Computed values

## IrCa2TlO6 (C2/m, #12)
Boltzmann equation in the hybrid HSE06 results
remark: without scattering by spins
ratio of the best direction's lattice thermal conductivity to the worst's at 300 K by the Boltzmann equation in HSE06: 6.30
lattice thermal conductivity in its worst direction at 300 K by the Boltzmann equation in HSE06: 1.49 W/(m K)
mean lattice thermal conductivity in HSE06 at 300 K: 4.59 W/(m K)

## AlLa2Te (Cmcm, #63), temperature: 300, mass of: Al, mass: 128.0
Boltzmann equation in r2SCAN, with Al's mass set to 128 results
mean width of the phonons, as a share of their frequency, at 300 K by the Boltzmann equation in r2SCAN, with one element's mass changed: 1.00 %
share of the lattice thermal conductivity that is tunnelling between modes at 300 K by the Boltzmann equation in r2SCAN, with one element's mass changed: 2.00 %
share of the heat-carrying phonons' scattering that is by four-phonon collisions at 300 K by the Boltzmann equation in r2SCAN, with one element's mass changed: 15.0 %
free path beyond which half of the heat is carried at 300 K by the Boltzmann equation in r2SCAN, with one element's mass changed: 26.5 nm

## Sn2Fe13 (P-1, #2)
r2SCAN, for the best-conducting or the mean polarisation results
remark: above a zero of ε1 at 6.02 eV that is too damped to count
energy of the lowest plasmon for the best-conducting or the mean polarisation: 15.58 eV

## MnCuSr2O3S (P4/nmm, #129), (102) surface plane
r²SCAN results
surface energy: 0.79 J/m²

## La4O4Se2S (Amm2)
r²SCAN results
lattice thermal conductivity in its best direction at 300 K by the Boltzmann equation in r2SCAN: 5.61 W/(m K)

## InZnAgS3 (Cm, #8)
derived from AMSET without the carriers' screening of phonons (r2SCAN's bands fitted to HSE06's, with spin-orbit coupling), and from the phonons' Boltzmann equation (r2SCAN+rVV10) results
peak figure of merit with electrons at 600 K for the lattice scaled from 300 K: 0.256

## Sn3Rb2O7 (Pnma, #62)
r²SCAN results
density: 5.97 g/cm³
energy above competing phases: -38 meV/atom
cohesive energy: 4.45 eV/atom

## In4Au3La (P4/mmm, #123), (101) surface plane
PBEsol results
surface energy: 0.89 J/m²

## Ti3ZrC4 (Cmmm, #65)
r²SCAN results
net moment: 0.00 μB per atom

## Ba5Sb2O2 (P4/mmm, #123)
r²SCAN results
volume: 33.7 Å³ per atom

## wurtzite aluminium nitride
r²SCAN results
lattice thermal conductivity in its best direction at 300 K by the Boltzmann equation in r2SCAN: 341.58 W/(m K)

## AlPd6Se2 (I4mm, #107)
r²SCAN results
resistivity at 300 K: 80.0 μΩ cm